Formula & Symmetry & Theory & Remark & Result \\
\hline
Co2HfGa & P4/mmm & r²SCAN & without LO-TO splitting & ω$_{max}$(Γ) 241 cm^-1 \\
Mg2C3 & Pnnm & HSE06 & - & calculated band-gap energy 2.44 eV \\